{"compound": "orthorhombic MnTi₈Ge₂", "space_group": "Immm", "method": "DFT-r2SCAN", "nearest-neighbour bond length d(Ti–Mn) [angstrom]": 2.34, "nearest-neighbour bond length d(Ti–Ge) [angstrom]": 2.76, "Ti–Ti nearest-neighbor distance [angstrom]": 2.76}
{"compound": "rhombohedral Sc(OH)₃ (scandium(III) hydroxide)", "space_group": "R3̄", "method": "DFT-r2SCAN", "nearest-neighbour bond length d(O–H) [angstrom]": 0.98, "nearest-neighbour bond length d(Sc–O) [angstrom]": 2.11}
{"compound": "tetragonal Ag₂TeI₄", "space_group": "I4/m", "method": "r2SCAN+rVV10", "nearest-neighbour bond length d(Ag–I) [angstrom]": 2.85, "nearest-neighbour bond length d(Te–I) [angstrom]": 2.99}
{"compound": "orthorhombic In₇Ag₅Ca", "space_group": "Imm2", "method": "DFT-r2SCAN", "nearest-neighbour bond length d(Ag–In) [angstrom]": 2.85, "Ag–Ag nearest-neighbor distance [angstrom]": 2.89, "In–In nearest-neighbor distance [angstrom]": 2.99, "nearest-neighbour bond length d(Ca–In) [angstrom]": 3.38}
{"compound": "rhombohedral Rh₄ZrHf₂Mg", "space_group": "R3̄m", "method": "DFT-r2SCAN", "nearest-neighbour bond length d(Zr–Rh) [angstrom]": 2.73, "nearest-neighbour bond length d(Hf–Rh) [angstrom]": 2.74, "nearest-neighbour bond length d(Mg–Rh) [angstrom]": 2.82}
{"compound": "MnFeAl2", "space_group": "P4/mmm", "method": "DFT-r2SCAN", "nearest-neighbour bond length d(Fe–Al) [angstrom]": 2.65, "nearest-neighbour bond length d(Mn–Al) [angstrom]": 2.65}
{"compound": "monoclinic Co₃Fe₄", "space_group": "C2/m", "method": "DFT-r2SCAN", "nearest-neighbour bond length d(Fe–Co) [angstrom]": 2.44}
{"compound": "monoclinic CH₄LaNaO₇P₂", "space_group": "P2₁/c", "method": "r2SCAN+rVV10", "nearest-neighbour bond length d(H–O) [angstrom]": 0.97, "nearest-neighbour bond length d(H–C) [angstrom]": 1.09, "nearest-neighbour bond length d(P–O) [angstrom]": 1.52, "nearest-neighbour bond length d(Na–O) [angstrom]": 2.30, "nearest-neighbour bond length d(La–O) [angstrom]": 2.33}